DFT results

r2SCAN+rVV10 gives the reaction O-HfCl3* + OH → O-HfCl2(OH)* + Cl (ligand's substitution by a radical; following O-H* + HfCl4 → O-HfCl3* + HCl; the grafted Hf is bonded to one O and one OH of the surface) on silanol-terminated SiO2(101) in the α-cristobalite structure, αOH = 4.9 OH/nm² (single silanols only) (surface supercell of 1.63 nm²) (remark: not checked against measurements) a reaction energy with both reactants and products at infinite separation of -0.44 eV, an energy of the adsorbed products relative to the separated reactants, before desorption of -0.82 eV and an energy required to desorb the gaseous product of 0.38 eV.